First-principles data

Crystal	Symmetry	System	Theory	Valence band maximum below the vacuum level [eV]
chalcopyrite As2BeSn	-	(101) slab, As-terminated, with Sn beneath, from the bulk band edges	r²SCAN	4.8
C7H8CuIN2O	P-1	(01-1) slab, terminated by H (out of OH2), with OH (out of OH2) and CH beneath, from the bulk band edges	HSE06	5.5
half-Heusler PtSnZr	-	(100) slab, ZrSn-terminated, with Pt beneath, from the bulk band edges	HSE06	4.5
SeTeZn2	P-4m2	(001) slab, terminated by a half layer of Zn, with Te beneath, from the bulk band edges	HSE06	5.5